Computed values

formula	symmetry	method	density [g/cm³]	energy above competing phases [meV/atom]	cohesive energy [eV/atom]	states at Fermi level [per eV per atom]
CoIrP (cobalt iridium phosphide)	P4/nmm	r2SCAN	12.18	66	5.49	0.40